Task: estimate the PBEsol on r²SCAN+rVV10 geometries result for a free-standing (100) film of 6 cation layers cut from polar orthorhombic (Pca21) Hf0.5Zr0.5O2 (polar axis c, Hf and Zr in alternate planes, 1×2 cell, bare, doped with 1 Ca for Hf and 1 O vacancy per 51 Å² cell, dopants in the outermost cation layer at the face with the lower vacuum level before doping) (remark: not checked against measurements).
Answer: solution energy per calcium atom from rock-salt CaO, releasing monoclinic HfO2 -0.276 eV per Ca and Δ(ΔE_vac) on doping (higher minus lower vacuum-level face of the undoped film) 0.67 eV

Q: What does LDA on r²SCAN+rVV10 geometries give for a free-standing (101) film of 6 cation layers cut from anatase (I41/amd) TiO2 (2×1 cell, bare, doped with 1 Ca for Ti and 1 O vacancy per 39 Å² cell, dopants in the middle layers) (remark: not checked against measurements)?
A: The solution energy (taking up rock-salt CaO and giving off rutile TiO2) is 1.446 eV per Ca and the magnitude of the doping-induced change in the vacuum-level step is 0.04 eV.

Task: estimate the r²SCAN on r²SCAN+rVV10 geometries result for a free-standing (10-10) film of 6 cation layers cut from wurtzite (P63mc) ZnO (2×1 cell, bare, doped with 1 Ca for Zn per 34 Å² cell, dopants in the outermost cation layer) (remark: not checked against measurements).
Answer: solution energy (taking up rock-salt CaO and giving off wurtzite ZnO) 0.084 eV per Ca and change in vacuum-level offset upon doping (face nearer the dopants minus far face) -2.04 eV